Simulation summary

GaSbSe (Cm, no. 8)
functional: GLLB-SC
remark: doubtful
orientationally averaged effective hole mass (harmonic average): 0.436 m₀

BiNbO₄ (Cmc2₁, no. 36), uniaxially strained by +2% along [010]
functional: DFT-r2SCAN
orientationally averaged effective hole mass (harmonic average): 1.488 m₀
strain-induced change in total energy: 1.554 meV/atom
σ (uniaxial, tension positive): 2.133 GPa

Ba₂MoO₆Pb (C2/m, no. 12)
functional: DFT-PBEsol
remark: doubtful
orientationally averaged effective hole mass (harmonic average): 0.382 m₀

Mg4ZnSSe4 (P1)
functional: DFT-PBEsol
orientationally averaged effective hole mass (harmonic average): 0.474 m₀

C₆H₁₄N₂Te₁₀ (P1̄, no. 2), uniaxially strained by -0.8% along [100]
functional: rVV10
orientationally averaged effective hole mass (harmonic average): 0.780 m₀
strain-induced change in total energy: 0.071 meV/atom
σ (uniaxial, tension positive): -0.139 GPa

As₂MgO₆ (P4̄2₁m, no. 113)
functional: SCAN
orientationally averaged effective hole mass (harmonic average): 2.319 m₀

Mg₂Pb₅S₅Se₂ (Cm, no. 8)
functional: SCAN
orientationally averaged effective hole mass (harmonic average): 0.270 m₀

sinoite (N₂OSi₂), shear strain of +1.2% between the [100] and [010] directions
functional: TASK
orientationally averaged effective hole mass (harmonic average): 2.113 m₀

Pb4Cd2O4BrCl3 (P1), +1.5% biaxial strain in the (010) plane
functional: rVV10
orientationally averaged effective hole mass (harmonic average): 1.433 m₀
strain-induced change in total energy: 2.348 meV/atom
mean in-plane stress σ_∥ (positive = tensile): 1.119 GPa

Al5Ga3N8 (C222)
functional: DFT (LDA)
orientationally averaged effective hole mass (harmonic average): 0.738 m₀

C16F8I2 (P21/c), at 8 GPa
functional: DFT (LDA)
orientationally averaged effective hole mass (harmonic average): 1.527 m₀

O₃PtSr (P6₃22, no. 182), with the lattice vectors of CaPtO₃
functional: TASK
orientationally averaged effective hole mass (harmonic average): 1.967 m₀

WSBr2I2 (P1)
functional: rev-vdW-DF2
orientationally averaged effective hole mass (harmonic average): 2.565 m₀

PbTe₂Zn (R3m, no. 160), ε_biax = +2% in the (0001) plane, all other strains zero
functional: DFT (LDA)
orientationally averaged effective hole mass (harmonic average): 0.305 m₀
strain-induced change in total energy: 6.241 meV/atom
mean in-plane stress σ_∥ (positive = tensile): 1.462 GPa

Zn2SSe (R3m), at 1.5 GPa
functional: GLLB-SC
orientationally averaged effective hole mass (harmonic average): 0.336 m₀

Ag₃PSe₄ (Pmn2₁, no. 31), biaxial ε_∥ = -0.8%, (100) plane
functional: DFT-PBEsol
orientationally averaged effective hole mass (harmonic average): 0.746 m₀
strain-induced change in total energy: 0.788 meV/atom
mean in-plane stress σ_∥ (positive = tensile): -0.654 GPa